DFT results

PET-OMat-S (machine-learned potential) run on CoPtCuNi intermetallic (P4mm, No. 99) finished: lowest ω_opt(Γ) (< 0 if imaginary) = 111.4 cm-1
PBE0@PBE run on Cs₂GeCl₆ (Fm3̄m, No. 225), (001) biaxial strain, ε = -0.75% finished: theoretical electronic band gap = 4.2 eV
DFT (PBEsol) run on Ta₂CS (R3̄m, No. 166), under biaxial strain of -3.6% in the (101̄0) plane, other dimensions fixed finished: nearest-neighbor distance averaged over all atoms = 2.226 Å, d_min(C–first shell) = 2.120 Å, largest C–ligand distance in the first coordination shell = 2.152 Å
GW (G0W0@PBEsol) run on cubic BaTiO3 (Pm-3m), -1% biaxial strain in the (111) plane finished: theoretical minimum vertical band gap = 3.231 eV [observed: unstrained BaTiO3 (Pm-3m): band gap 3.41 eV (thermal gap from high-temperature equilibrium conductivity (above 600 C), conductivity minimum vs PO2)]
PET-OMat-S (machine-learned potential) run on Ba₂TiSnO₆ (barium titanium tin oxide) (P4/mmm, No. 123), under biaxial strain of +1.5% in the (001) plane, other dimensions fixed finished: E(ε) − E(0) = 6.536 meV atom⁻¹, mean in-plane stress σ∥ (positive = tensile) = 4.822 GPa
MACE-MPA-0 (machine-learned potential) run on Pb₂TiSnO₆ (lead titanium tin oxide) (Pmm2, No. 25), (100) biaxial strain, ε = -1.5% finished: atomic volume = 13 Å^3/atom
DFT (PBE) run on Pt₃PdGe₂Si₂ (Pm, No. 6), (001) biaxial strain, ε = +3% finished: electronic density of states near the Fermi level (within about 0.2 eV) = 0.242 states/eV per atom
GFN1-xTB (tight binding) run on wurtzite GaN (P63mc), -2.4% uniaxial strain along [1-100] finished: E(ε) − E(0) = 3.465 meV atom⁻¹, axial stress under uniaxial loading (tensile positive) = -3.551 GPa
PET-OMAD-S (machine-learned potential) run on Mo₂Si₅C₇ (R3m, No. 160), (0001) biaxial strain, ε = +2% finished: atomic volume = 11 Å^3/atom
PBE+D3(BJ) run on PbPtS₄ (lead platinum sulfide) (P3̄m1, No. 164) (remark: without LO-TO splitting) finished: highest phonon wavenumber at q = 0 (without LO–TO splitting) = 309 cm-1
PET-OMat-S (machine-learned potential) run on SiGe3 (P-6m2) finished: atomic volume = 23 Å^3/atom
GFN1-xTB (tight binding) run on CSi₃ (P3m1, No. 156) finished: atomic volume = 16 Å^3/atom